Measurements on As4S3 (dimorphite (II), Pnma) find a density of 3.58 g/cm³ (natural mineral). According to r²SCAN+rVV10, tetraarsenic trisulfide in P2$_{1}$3 has a ρ of 3.47 g/cm³ and a crystal binding energy relative to isolated atoms of 3.18 eV per atom.
According to DFT (r2SCAN), the (112) surface of Nb6O in P42/mnm has a specific surface energy of 2.03 J/m2.
Measurements on the (100) surface of MgO (Fm-3m) find a surface energy of 1.2 J/m² ((100) face, fracture energy, fracture experiments). At the r²SCAN+rVV10 level, a (100)-oriented surface of magnesia shows a specific surface energy of 1.27 J/m2.
According to r²SCAN+rVV10, BaIr$_{4}$Sb$_{10}$Sn$_{2}$ in C2/m has a ρ of 9.57 g/cm³, an energy relative to competing phases of -52 meV atom⁻¹ and a crystal binding energy relative to isolated atoms of 4.50 eV per atom.
According to r²SCAN+rVV10, O$_{20}$PbSn$_{9}$ in P2/c has a net spin moment of 0.00 μ_B/atom.
At the DFT (PBEsol) level, Au$_{3}$N$_{8}$PdRe$_{4}$ in P6$_{3}$/mmc shows an incompressibility of 285 GPa.
At the DFT (r2SCAN) level, a (001)-oriented surface of Pt$_{2}$Ta$_{3}$ in I4/mmm shows a specific surface energy of 2.04 J/m2.
According to DFT (r2SCAN), NdCu3Ni4O12 (neodymium copper nickel oxide) in Im-3 has a ρ of 6.79 g/cm³, an energy relative to competing phases of -23 meV atom⁻¹ and an electronic density of states at the Fermi level N(E$_{F}$) of 0.17 per eV per atom.